Computed values

Ge3SiO8 [#154] / r2SCAN / formation energy -2.1 eV/atom